{"compound": "Cu2GeP2", "space_group": "I-42d, No. 122", "method": "PBEsol", "reflectance (589 nm) [%]": 50.49, "refractive index at 589 nm": 5.179, "optical constant k at λ = 589 nm": 1.914, "refractive index at 193 nm": 1.502, "optical constant k at λ = 193 nm": 2.453}
{"compound": "ordered Ti0.5Hf2.5Ta2", "space_group": "P4/mmm, No. 123", "method": "PBEsol", "minimum optical phonon frequency ω_min at the Γ point (imaginary modes negative) [cm-1]": -33.18}
{"compound": "SnGe5Se5Te", "space_group": "P2/m", "method": "MACE-MPA-0 (machine-learned potential)", "K0 [GPa]": 58}
{"compound": "NbRh6Ga", "space_group": "P4/mmm", "method": "r²SCAN-L", "average DOS within approximately ±0.2 eV of the Fermi level [states/eV per atom]": 0.689}
{"compound": "RuRh4Ni5", "space_group": "P3m1", "method": "PET-OMat-S (machine-learned potential)", "elastic stiffness coefficient c44 [GPa]": 67.57, "isotropic Poisson ratio (VRH)": 0.323, "longitudinal wave velocity of the polycrystalline aggregate [km/s]": 5.663, "speed of sound (shear waves, polycrystal) [km/s]": 2.895, "θD from elastic constants [K]": 414.4}
{"compound": "BaGe2Te3", "space_group": "P-3m1, No. 164", "method": "PBEsol", "calculated Eg [eV]": 0.88}
{"compound": "BaCaSbBr", "space_group": "R-3m, No. 166", "method": "SevenNet-0 (machine-learned potential)", "atomic volume [A^3/atom]": 39.3}
{"compound": "CsHgN3O6", "space_group": "R3, No. 146", "system": "-4.5% (0001) biaxial strain, out-of-plane dimension fixed", "method": "PET-OMat-S (machine-learned potential)", "strain energy Es [meV atom⁻¹]": 11.69, "average of the two in-plane principal stresses (tension taken as positive) [GPa]": -2.848}
{"compound": "BaAuBiSe3", "space_group": "P21/m, No. 11", "method": "PBEsol", "unit-cell parameter a [Å]": 8.643, "cell length b [Å]": 4.257, "c-axis lattice parameter [Å]": 9.402, "ρ_calc [g/cm^3]": 7.704, "average distance from each atom to its closest neighbor [Å]": 2.856, "lattice parameter β (conventional cell) [degrees]": 103.5}
{"compound": "Mn2Au3", "space_group": "I4/mmm, No. 139", "system": "under biaxial strain of +1% in the (001) plane", "method": "PBEsol", "lattice strain perpendicular to the (001) planes [%]": -1.064}
{"compound": "CaMg2Au2", "space_group": "I4/mmm", "method": "PBEsol", "atomic volume [A^3/atom]": 21.9}
{"compound": "Ti2Fe2RhPdAl2", "space_group": "P-4m2, No. 115", "method": "rVV10", "atomic volume [A^3/atom]": 13.7}